We ran PET-OMAD-S (machine-learned potential) on Ca2CdSnS4 (space group P4/mmm) and found that its energy of formation is -1.35 eV per atom. When Ta₂NaLiO₆ (space group R3) is calculated with PBE, the energy of formation is -2.75 eV per atom.